Computed values

Compound  Symmetry  System  Method  Volume [Å^3/atom]
C10H12Cl2AgN4O2  P-1, triclinic  6 GPa  HSE06+D3(BJ)  8.5